DFT results

Compound, Symmetry, System, Theory, V/N [Å³ per atom]
CN2Ta3, "C2/m, monoclinic", -1% uniaxial strain along [100], r2SCAN, 11